First-principles data

Calculations on ordered MnAl0.5Ga0.5 in #123 with PBEsol yield a density of states within about 0.2 eV of the Fermi level of 0.527 states/eV per atom, a mean Fermi velocity of 4.436 10⁵ m/s, a spin polarisation near the Fermi level of -32.47 %, a largest spin moment on one atom of 2.339 μB, a magnetocrystalline anisotropy (positive for an easy axis) of 0.153 meV/atom and a magnetocrystalline anisotropy per volume (positive for an easy axis) of 1.927 MJ/m³.